First-principles data

| compound | symmetry | functional | remark | magnetic moment [μB per atom] |
|---|---|---|---|---|
| monoclinic MnSbF8 | #15 | r2SCAN+U | the magnetic order is undecided | 0.00 |
| cubic Zr2Ru6B | #225 | r2SCAN | - | 0.00 |
| SrMnH3 | P4/mmm | r2SCAN | - | 0.00 |
| scheelite-type AgTcO4 | I41/a | r2SCAN | - | 0.00 |
| monoclinic SrCrVO5 | #15 | r2SCAN+U | - | 0.00 |
| BaTa2Se4 | Pmm2 | r2SCAN+rVV10 | - | 0.00 |
| rhombohedral SrLaCrTcO6 | #146 | r2SCAN | - | 0.00 |
| hexagonal LuAl3C3 | #194 | r2SCAN+D3 | - | 0.00 |